Computed values

Crystal & Space group & Case & Functional & Average DOS within approximately ±0.2 eV of the Fermi level [states/eV per atom] \\
\hline
Pt$_{2}$Al$_{3}$ & P$\bar{3}$m1, No. 164 & - & HSE & 0.147 \\
Nb$_{5}$Cr$_{4}$Al & P4/mmm, No. 123 & (110) surface, 8.8 Å thick film & HSE & 0.561 \\
Ca$_{2}$RuSi$_{2}$ & C2/m, No. 12 & (010) surface, 8.5 Å thick film & r²SCAN & 0.420 \\
La$_{4}$ZnAl$_{2}$ & R$\bar{3}$m, No. 166 & - & HSE & 0.805 \\
BaAuIn3 & I4mm & (100) surface, 4.7 Å film & r²SCAN & 0.776 \\
Ti3VC2P2 & P3m1 & (11-20) surface, 7.8 Å film & WC & 0.456 \\
Hf$_{3}$RuZn$_{2}$ & P4/mmm, No. 123 & - & HSE & 0.168 \\
PdAu2 & R-3m & (10-11) surface, 6.1 Å film & SG4 & 0.585 \\